Er2Ni2In in P4/mbm was studied in DFT (r2SCAN), where its mass per unit volume equals 9.87 g/cm³, its energy relative to the most stable decomposition products equals 31 meV atom⁻¹ and its D(E_F) equals 0.53 per eV per atom.
Within DFT (r2SCAN), cubic Al4TiZr in F-43m is found to have a mass per unit volume of 4.08 g/cm³, an energy relative to the most stable decomposition products of 52 meV atom⁻¹, a crystal binding energy relative to isolated atoms of 4.61 eV/atom and a D(E_F) of 0.20 per eV per atom.